Simulation summary

PBEsol run on InGaAsSb (P4/mmm), at 1.5 GPa finished: D(E) averaged from about 0.2 eV below to about 0.2 eV above EF = 0.534 states/eV per atom, Fermi-surface average of vF = 8.453 10⁵ m/s
PBEsol run on TiV3Sn2Ge2 (P3m1) finished: D(E) averaged from about 0.2 eV below to about 0.2 eV above EF = 0.645 states/eV per atom, degree of spin polarisation around EF = -0.49 %, maximum local spin moment = 0.214 μB
PBEsol run on Cu7Sn3 (C2/m), +3% uniaxial strain along [001], other dimensions held finished: D(E) averaged from about 0.2 eV below to about 0.2 eV above EF = 0.315 states/eV per atom
optPBE-vdW run on Mn2Co3Al (Cmmm), under uniaxial strain of +1% in the [001] direction finished: D(E) averaged from about 0.2 eV below to about 0.2 eV above EF = 0.429 states/eV per atom, degree of spin polarisation around EF = 88.59 %, maximum local spin moment = 2.656 μB